Simulation summary

r2SCAN gives neutral N at an interstitial site (N$_\text{i}$) in RuGa$_{2}$Al$_{6}$ (P31m) (27-atom cell) a largest host-atom relaxation distance of 0.362 Å.
optB88-vdW predicts that Hf$_{6}$Sn$_{2}$Ge (P$\bar{6}$2m) has a density of electronic states g(E) within roughly 0.2 eV on either side of the Fermi level of 0.349 states/eV per atom.
PBEsol gives TiFe$_{2}$In (P4/mmm) an atomic volume of 13.5 Å^3/atom.
mBJ predicts that MgSc$_{2}$Se$_{4}$ spinel has a CBM effective mass of 0.60 mₑ.
r2SCAN predicts that the (110) face of LaPd$_{2}$GeSb (P4/nmm) (4.5 Å film) has a density of electronic states g(E) within roughly 0.2 eV on either side of the Fermi level of 0.649 states/eV per atom.
r2SCAN gives AgCu$_{5}$Zn$_{4}$ (P4/mmm) an atomic volume of 12.8 Å^3/atom.
WC gives a LaRbS2(11-20) slab (R-3m) (6.4-Å-thick slab) an ionization potential of 3.63 eV.
PBEsol gives Ga$_{2}$AlPAs$_{2}$ (Imm2) a calculated E$_{g}$ of 1.11 eV.
r²SCAN+rVV10 predicts that a neutral Te vacancy (V$_\text{Te}$) (site 3 of 4) in Cd$_{5}$HgTe$_{6}$ (R3) (24-atom cell, from the pure elements) (remark: doubtful: it includes the strain energy of another functional's geometry) has a defect formation enthalpy ΔH$_{f}$ of 2.41 eV.
N12 gives a 2D sheet of Sc$_{2}$Bi$_{2}$Sb$_{2}$Te$_{9}$ (Cm) (2 layers) an electron affinity of 3.95 eV.
PET-OMat-S (machine-learned potential) predicts that Nb$_{2}$FeGa$_{3}$ (P6$_{3}$/mmc) has a heat of formation of -0.27 eV atom⁻¹.
r2SCAN predicts that substitutional I on the S site (I$_\text{S}$) in HfZrCS (P6$_{3}$mc) (1 in 8) (remark: doubtful) has a density of electronic states g(E) within roughly 0.4 eV on either side of the Fermi level of 0.254 states/eV per atom.